Calculated properties

When a zinc dopant on a tin site in 4H-SnS₂ [P6₃mc, No. 186] (1 out of 8) is calculated with r2SCAN, the net spin magnetization integrated over the cell is 2 μ_B and the maximum local spin moment is 0.251 μ_B.

When NaPoSe₂ [I4₁/amd, No. 141] is calculated with PBEsol (remark: without LO-TO splitting), the highest phonon wavenumber at q = 0 (without LO–TO splitting) is 164 1/cm.

When a (0 0 1)-oriented surface of NaAg₂Cl₃ (sodium silver chloride) [I4/mmm, No. 139] (film thickness 16.4 Å) is calculated with r2SCAN, the E_surf is 0.23 J m-2.

We ran r2SCAN on a neutral vacancy on the nitrogen sublattice (site 2 of 6) in In₂AlN₃ (indium aluminum nitride) [P3m1, No. 156] (36-site supercell) and found that its mean radial shift ⟨Δr⟩ of the defect's first neighbours (negative if inward) is -0.095 Å and its maximum change in position of a host atom is 0.147 Å.

When KInF₃ (potassium indium fluoride) [R3̄, No. 148] is calculated with r2SCAN, the elastic stiffness coefficient c44 is 6.21 GPa, the Poisson's ratio νH in the Hill approximation is 0.390, the polycrystalline longitudinal sound velocity is 3.481 km/s, the vt (polycrystal) is 1.481 km/s and the elastic Debye temperature θD is 188.6 K.

We ran PBEsol on a neutral N vacancy (next to 4 Al) in InAl5N3As3 [Cm] (36-atom cell, from the pure elements) and found that its ΔEf is 2.37 eV.

When a gallium dopant on an antimony site (next to 3 Ni, 1 Rh and 6 Ti) in Ti₂RhNiSb₂ (titanium rhodium nickel antimonide) [R3m, No. 160] (1 out of 8) is calculated with TASK, the electronic DOS in a window of about ±0.4 eV centered on the Fermi energy is 0.660 states/eV per atom.

When a neutral vacancy on the indium sublattice (site 1 of 6) in In₆AlP₅Sb₂ [R3m, No. 160] (42-site supercell) is calculated with r2SCAN (remark: doubtful), the net spin magnetization integrated over the cell is 0.936 μ_B.

When the Ca-Cu compound Ca₃Cu₂ [P4/mbm, No. 127] is calculated with LDA, the electronic DOS in a window of about ±0.4 eV centered on the Fermi energy is 0.678 states/eV per atom.

We ran PBEsol on an iron dopant on a ruthenium site in Ru-Co-Ni-Al compound Ru₂CoNi₂Al₅ [P4/mmm, No. 123] (1 out of 8) (remark: doubtful) and found that its substitution energy E_sub is 0.65 eV.

When a neutral vacancy on the silicon sublattice (site 2 of 2) in V₁₂NiSi₃ (vanadium nickel silicide) [Pmmm, No. 47] (32-site supercell) is calculated with HISS, the electronic DOS in a window of about ±0.4 eV centered on the Fermi energy is 0.663 states/eV per atom.

When a neutral vacancy on the nitrogen sublattice (site 1 of 4) in In₅AlN₄As₂ [P3m1, No. 156] (relative to the pure elements, supercell of 36 atoms) is calculated with PET-OMat-S (machine-learned potential), the ΔEf is 0.68 eV.